[r2SCAN+rVV10] hydroxylated α-cristobalite SiO2(101) (single silanols, 4.9 OH/nm²), band of the O-H stretch of weakly hydrogen-bonded OH bonded to Si (the lower in wavenumber of 2 such; one mode per cell) at the reacting site before the step Hf-O-H* + ZrCl4 → Hf-O-ZrCl3* + HCl (earlier: HfCl4 binds at O-H and loses Cl as HCl, then H2O replaces the grafted group's Cl with OH, releasing HCl (three times)), cell covering 1.6 square nanometres (remark: such values missed their lab check in r2SCAN+rVV10): harmonic normal-mode frequency = 3683 1/cm, harmonic band position after H → D exchange = 2683 1/cm